Sr$_{3}$GeS [P3m1, No. 156], ε$_{biax}$ = +1% in the (0001) plane by SevenNet-l3i5 (machine-learned potential) => energy relative to the unstrained cell 1.311 meV/atom, mean in-plane stress, positive in tension 0.618 GPa
copper monoxide [P4$_{2}$/mmc, No. 131], under uniaxial strain of +0.75% in the [001] direction by GGA-PBE => density of states within about 0.2 eV of the Fermi level 0.569 states/eV per atom, mean Fermi velocity 2.894 10⁵ m/s, energy relative to the unstrained cell 0.429 meV/atom, uniaxial stress, positive in tension 1.707 GPa
zinc tin trioxide [R3m, No. 160] by PBE+D3(BJ) => volume 12.1 Å³/atom
V$_{2}$NbCN$_{2}$ [Pm, No. 6] by MACE-MPA-0 (machine-learned potential) => bulk modulus 270 GPa